the reaction Al(CH3CH(CH2)CH3)Cl* → Al(CH3CH(CH2)CH3)* + Cl* on Al/Co-terminated CoAl(110) was studied in RPBE//rev-vdW-DF2, where its activation energy from the adsorbed reactant equals 0.17 eV.
the reaction Ta(CH3OH)(CH3O)2(NH)* → Ta(CH3O)2(NH)* + CH3OH* on N-terminated ε-TaN(10-11) was studied in RPBE//rev-vdW-DF2, where its activation energy from the adsorbed reactant equals 0.38 eV.